First-principles data

## Be3ZnO3Se (space group Pm), neutral Zn vacancy, 32-atom cell
HSE06@PBE results
remark: doubtful
calculated widest gap near the Fermi level: 1.526 eV
calculated gap between filled and empty levels: 1.526 eV

## RhAsI (space group P3m1), atomically thin sheet, 2 layers
PBE+D3(BJ) results
cleavage energy: 0.83 J/m2

## W$_4$Mo (space group R$\bar{3}$m), (0001) facet, 4.6 Å film
PW91 results
remark: doubtful: it includes the strain energy of another functional's geometry
surface energy: 3.42 J/m2

## W2AlSi3 (space group P4mm)
PBE results
lattice constant a: 3.230 Å
lattice constant c: 8.097 Å
density: 9.413 g/cm³
mean distance to the nearest neighbour: 2.624 Å
shortest distance between two atoms: 2.597 Å